DFT results

Calculations on Cu3As (Pmmn) with r2SCAN yield an unscreened plasma frequency of 3.63 eV, a r.m.s. Fermi speed of 5.89 ×10⁵ m/s, an interconnect figure of merit ρλ of 23.1 ×10⁻¹⁶ Ω m², a minimum plasma frequency of 3.19 eV, a largest principal value of ωp of 4.00 eV and a figure of merit ρλ along the optimal transport axis of 18.9 ×10⁻¹⁶ Ω m².
Calculations on C₁₅H₁₂CrN₂O₂S₂ (P1̄, #2) with r2SCAN+rVV10 yield an E_above_hull of 306 meV per atom, an E_coh per atom of 5.05 eV atom⁻¹ and a crystal density of 1.69 g/cc.
With r2SCAN+SOC, we obtain for WVSe₂S₂ (P6̄m2, #187) a V orbital moment for magnetization along the c axis of -0.007 μ_B, a Se orbital moment for magnetization along the c axis of 0.001 μ_B, a m_orb(V) for M ∥ a of 0.008 μ_B and a m_orb(Se) for M ∥ a of 0.002 μ_B.
Calculations on YNa₂IO₆ (P2₁/c, #14) with HSE06 yield a calculated energy gap of 4.67 eV.
Calculations on KAg3Br6 (Cmmm) with r2SCAN+rVV10 yield a bare intraband plasma frequency ħω_p of 1.56 eV, a smallest principal Drude plasma energy ħω_p of 0.86 eV, a position of the lowest plasmon resonance of 1.45 eV, a width of the transparent window on the high-energy side of the plasmon of 0.00 eV, a solar absorptance of an opaque sample of 75 % and a daylight transmittance of a 10 nm film of 83 %.
Calculations on PtPdTa (Ama2, #40) with r2SCAN yield an average net Bader charge per Ta atom of 1.71 e, an average net Bader charge per Pd atom of -0.62 e and an average net Bader charge per Pt atom of -1.09 e.
With r2SCAN+rVV10, we obtain for C₁₆H₂₄B₂P₂ (P1̄, #2) a hole mass mh at 14° off the b-axis of 1.5 m_0, a hole effective mass at 15° from [111] of 2.5 m_0 and a hole effective mass at 17° from [101̄] of 27 m_0.
With r2SCAN, we obtain for AcPa9O20 (P-1) a principal EFG component Vzz at the Ac site of -4.20 ×10²¹ V/m² and an EFG asymmetry parameter η at the Ac site of 0.94.
Calculations on Sr4AgIn (P21/m) with r2SCAN yield an electronic DOS at the Fermi energy of 0.76 per eV per atom.
In experiments on RhI3 (C2/m), the formation enthalpy is -40 kcal/mol, or -0.434 eV/atom (298 K). With r2SCAN+rVV10, we obtain for RhI₃ (R3̄, #148) a ΔEf of -0.35 eV atom⁻¹.
Calculations on Cs2LiInAs2 (Ibam) with r2SCAN+rVV10 yield an average atomic basin volume of cesium from Bader analysis of 38.5 Å3, an average atomic basin volume of lithium from Bader analysis of 4.2 Å3, an average atomic basin volume of indium from Bader analysis of 21.5 Å3 and an average atomic basin volume of arsenic from Bader analysis of 40.6 Å3.
With r2SCAN, we obtain for SnAu₄CuMg₂ (R3̄m, #166) a mean atomic volume of 17.6 A^3/atom.